{"compound": "Ce4Rh3", "space_group": "I-43d", "method": "a learned potential, quasi-harmonic to first order, on a structure that the potential relaxed and DFT didn't", "αL (directional avg., 300 K, ML potential) [ppm/°C]": 9.2, "average coefficient of linear thermal expansion between 300 and 1000 K from a machine-learned interatomic potential [ppm/°C]": 9.3, "Grüneisen γ (300 K, ML potential)": 1.14, "MLIP-predicted isochoric thermal pressure coefficient at room temperature [MPa/K]": 1.92, "linear thermal expansion coefficient along the a axis at room temperature from a machine-learning potential [ppm/°C]": 9.2, "coefficient of thermal expansion in the b direction at room temperature calculated with a machine learning interatomic potential [ppm/°C]": 9.2}
{"compound": "indium(III) fluoride (InF3)", "space_group": "R-3c", "system": "temperature: 300", "method": "Boltzmann equation in PBEsol", "mean κL at room temperature (BTE, PBEsol) [W m⁻¹ K⁻¹]": 3.83}
{"compound": "caesium hydride (CsH)", "space_group": "P-6m2", "method": "r2SCAN+rVV10", "energy above the convex hull of competing phases [meV per atom]": 25}
{"compound": "Ca5Ga3Zn3", "space_group": "Amm2", "method": "r2SCAN+rVV10", "ΔEf [eV atom⁻¹]": -0.4}
{"compound": "Be18F3NbO22W", "space_group": "P1", "method": "r2SCAN", "density [g/cc]": 3.86, "energy above the convex hull of competing phases [meV per atom]": 36, "cohesion energy [eV atom⁻¹]": 6.22, "DOS(EF) [per eV per atom]": 0.02}
{"compound": "B4IrTi3", "space_group": "Pmmm", "method": "r2SCAN", "net spin moment [μB/atom]": 0.0}
{"compound": "HgO", "space_group": "C2/c", "method": "r2SCAN+rVV10", "remark": "without LO-TO splitting", "highest Γ-point phonon frequency [cm⁻¹]": 577}
{"compound": "TeZnZr", "space_group": "P4/nmm", "method": "r2SCAN+D4", "ΔEf [eV atom⁻¹]": -0.5}
{"compound": "CuRbTe", "space_group": "P63/mmc", "method": "PBEsol, fully quasi-harmonic", "average linear CTE at room temperature from full quasi-harmonic PBEsol calculations [ppm/°C]": 24.3}
{"compound": "lead fluoride iodide (PbIF)", "space_group": "Pnma", "method": "r2SCAN+rVV10", "calculated Eg [eV]": 3.2}
{"compound": "L12 LaPd3", "method": "PBEsol", "room-temperature resistivity [micro-ohm cm]": 7}
{"compound": "YMo2Si2C", "space_group": "P4/mmm", "method": "r2SCAN", "mean atomic volume [Å³/atom]": 16}
{"compound": "AlBiO3", "space_group": "P4mm", "method": "r2SCAN", "mean atomic volume [Å³/atom]": 12}
{"compound": "HfSn2SeS5", "space_group": "P3m1", "method": "r2SCAN+rVV10", "density [g/cc]": 5.19, "energy above the convex hull of competing phases [meV per atom]": 31, "cohesion energy [eV atom⁻¹]": 4.43}
{"compound": "N2WZn", "space_group": "P63/mmc", "method": "HSE06", "ΔEf [eV atom⁻¹]": -0.2}
{"compound": "C3PbSc6Tl2Y3", "space_group": "P4/mmm", "method": "isotropic Eliashberg theory in PBEsol", "superconducting critical temperature Tc from the isotropic Eliashberg equations [K]": 0.0}